{"compound": "YScSe2", "space_group": "R-3m", "system": "S substituting for Se, 1 in 14", "method": "GGA-PBEsol", "ΔE_sub [eV]": -0.74}
{"compound": "Ta₂PtSe₆", "system": "Sn_Ta center in a sheet, 1 out of 6", "method": "r2SCAN-L", "remark": "doubtful", "ΔE_sub [eV]": 3.03}
{"compound": "Mo₁₃V₂(110) slab", "space_group": "P1̄, no. 2", "system": "8.3 Å thick film", "method": "r2SCAN+SOC", "DOS within ~0.2 eV of E_F [states/eV per atom]": 0.817}
{"compound": "Nb₁₃Ti₃", "space_group": "Amm2, no. 38", "system": "Ta_Nb center (site 3 of 7), 1 out of 26", "method": "GGA-PBEsol", "DOS within ~0.4 eV of E_F [states/eV per atom]": 1.485}
{"compound": "CuK₂P", "space_group": "Cmcm, no. 63", "method": "r²SCAN", "unit-cell parameter a [Å]": 9.848, "unit-cell parameter b [Å]": 7.399, "cell parameter along the c axis [Å]": 5.712}
{"compound": "TiZrAs(100) slab", "space_group": "I4/mmm, no. 139", "system": "3.7 Å thick film", "method": "MACE-MPA-0 (machine-learned potential)", "surface formation energy [J m-2]": 1.68}
{"compound": "FeMoTa₂(110) slab", "space_group": "Fm3̄m, no. 225", "system": "8.8 Å thick film", "method": "EAM (force field)", "surface formation energy [J m-2]": 2.20}
{"compound": "ordered Zr₀.₂₅Ti₀.₇₅Pd₃", "space_group": "P4/mmm, no. 123", "system": "neutral V_Ti center (site 1 of 2), 32-atom supercell, elemental reference states", "method": "GGA-PBEsol", "formation energy E_f [eV]": 3.24}
{"compound": "Mo₂WTaSe₈", "space_group": "Imm2, no. 44", "system": "Ga_Mo center, 1 out of 4", "method": "HISS", "remark": "doubtful: the cells may differ in a second way, such as a distortion that only some of them made, so their differences needn't come from the stated change", "DOS within ~0.4 eV of E_F [states/eV per atom]": 0.250}
{"compound": "GaCo₂Ge₂(0001) slab", "space_group": "P3̄m1, no. 164", "system": "9.4 Å thick film", "method": "r2SCAN+rVV10", "remark": "doubtful: it includes the strain energy of another functional's geometry", "surface formation energy [J m-2]": 1.42}
{"compound": "HgSr₂O₂Br₂", "space_group": "C2/m, no. 12", "method": "HSE", "calculated maximum gap around the Fermi energy [eV]": 4.570, "calculated energy separation between the highest filled and lowest empty states [eV]": 4.570}
{"compound": "barium zincate(100) slab", "space_group": "Pna2₁, no. 33", "system": "9.5 Å thick film", "method": "HSE", "calculated bandgap [eV]": 2.71}
{"compound": "ScTe₄(100) slab", "space_group": "P4/mcc, no. 124", "system": "12.6 Å thick film", "method": "HISS+SOC", "remark": "doubtful: it includes the strain energy of another functional's geometry", "surface formation energy [J m-2]": 0.09}
{"compound": "Sn₂Sc₆O(111) slab", "space_group": "Fm3̄m, no. 225", "system": "20.5 Å thick film", "method": "GGA-PBEsol", "surface formation energy [J m-2]": 1.28}
{"compound": "Ga₂PtY₃Mg₃", "space_group": "P31m, no. 157", "system": "neutral Y_Mg center, 27-atom host supercell", "method": "HSE", "DOS within ~0.4 eV of E_F [states/eV per atom]": 0.493}
{"compound": "In₄CuPt₂(112̄0) slab", "space_group": "R3̄m, no. 166", "system": "10.7 Å thick film", "method": "r2SCAN+SOC", "remark": "doubtful: it includes the strain energy of another functional's geometry", "surface formation energy [J m-2]": 0.96}